Calculated properties

Formula, Space group, System, Functional, DOS near EF (about ±0.2 eV) [states/eV per atom], ⟨vF⟩ [10⁵ m/s], Spin polarization P close to the Fermi level [%], Maximum spin magnetic moment on a single atom [Bohr magnetons]
TiAu2 intermetallic, I4/mmm, (100) plane strained biaxially by +2.4%, AM05, 0.696, 2.195, 16.02, 0.259